DyTlSe2 (R-3m, no. 166) by MACE-MPA-0 (machine-learned potential) -> E_form -1.40 eV/atom
LaIrSbO6 (P312, no. 149) by MACE-MPA-0 (machine-learned potential) -> E_form -1.99 eV/atom
CaPdF5 (Immm, no. 71) by GGA-PBEsol -> E_form -2.40 eV/atom
NaLiZnSe2 (P3m1, no. 156) by RPA@r2SCAN -> E_form -1.21 eV/atom